Computed values

When cubic Fe3GeH (Pm-3m) is calculated with r2SCAN, the net magnetic moment is 1.58 μB/atom.
When Zn7Be7Se10S4 (P3) is calculated with r2SCAN, the volume is 18.9 Å³/atom.
We ran r2SCAN on Ba3(BO3)2 (R-3m) (no spin) and found that its volume is 16.2 Å³/atom.
In experiments on TiO2 (phase not stated), the band gap is 3.0 eV (bulk). We ran HSE06 on monoclinic titanium(IV) oxide (TiO2) (C2/c) and found that its calculated band gap is 5.20 eV.
We ran r2SCAN+rVV10 on triclinic Cu3Pd(P2O7)2 (P-1) and found that its largest atomic moment is 0.70 μB, its magnetisation is 0.00 T and its lead of parallel spins over the best other order is -13 meV per magnetic atom.
When orthorhombic Cu2HfRuS5 (Pmn2_1) is calculated with r2SCAN+rVV10, the density is 6.23 g/cm³, the energy above competing phases is 64 meV/atom and the cohesive energy is 4.98 eV/atom.
We ran r2SCAN+rVV10 on orthorhombic FeAlSb (Ima2) and found that its largest atomic moment is 2.12 μB, its magnetisation is 0.00 T, its size of the spin polarisation at Fermi level is 0.00 % and its lead of parallel spins over the best other order is -80 meV per magnetic atom.
When triclinic GaCl2F (P-1) is calculated with r2SCAN+rVV10, the formation energy is -1.87 eV/atom.
We ran r2SCAN on monoclinic Cs2Ag2HgAs2 (C2/m) and found that its net magnetic moment is 0.00 μB/atom.
When Y2Cu5Bi (R-3m) is calculated with r2SCAN, the net magnetic moment is 0.00 μB/atom.
We ran r2SCAN+rVV10 on the (1 0 0) surface plane of orthorhombic SrCdI4 (Cmcm) and found that its surface energy is 0.19 J/m2.
We ran r2SCAN+U on trigonal AlMo2(BO3)3 (P321) and found that its net magnetic moment is 0.00 μB/atom.